Simulation summary

- low-density non-crystalline InGaZnO4 (mass density 5.53 g/cm³), O atom (bonded to 1 In, 1 Ga and 1 Zn; to 1 In, 1 Ga and 2 Zn without the defect; 2.74 Å from the defect) at an O vacancy holding one H (charge +1; as H on metal; the missing O was bonded to 3 In and 1 Zn; nearest metals In at 1.8 Å, In at 2.5 Å, In at 2.8 Å, In at 2.9 Å and Zn at 3.0 Å): r2SCAN (remark: such values missed their lab check; a learned potential made the glass; the sign means little, as η is near 1) C_Q (e²qQ/h) of ¹⁷O 4.33 MHz, asymmetry ηQ of the quadrupole coupling tensor 0.92
- In-Ga-Zn oxide (amorphous, 3:1:1 metal atomic ratio), O atom (bonded to 2 In and 2 Zn at 1.92 to 2.18 Å), quenched sample no. 4, free of defects: LAK on r2SCAN geometries (remark: such values missed their lab check; a learned potential made the glass) C_Q (e²qQ/h) of ¹⁷O 2.38 MHz
- In-Ga-Zn oxide (amorphous, 1:3:2 metal atomic ratio), O atom (bonded to 3 Ga; 2.51 Å from the defect) at an O vacancy holding two H (charge 0; as two H on metals; the missing O was bonded to 2 Ga and 1 Zn; nearest metals Ga at 1.7 Å, Zn at 2.0 Å, Ga at 2.0 Å, Ga at 3.1 Å and In at 3.4 Å): LAK on r2SCAN geometries (remark: such values missed their lab check; a learned potential made the glass) C_Q (e²qQ/h) of ¹⁷O 3.50 MHz
- In-Ga-Zn oxide (amorphous, 2:1:2 metal atomic ratio), O atom (bonded to 1 In and 3 Zn; 2.98 Å from the defect) at an O vacancy (charge 0; the missing O was bonded to 1 In, 1 Ga and 2 Zn; nearest metals Zn at 1.5 Å, Ga at 1.7 Å, In at 1.9 Å, Zn at 2.6 Å and Zn at 3.6 Å): HSE06 on r2SCAN geometries (remark: such values missed their lab check; a learned potential made the glass) C_Q (e²qQ/h) of ¹⁷O 1.55 MHz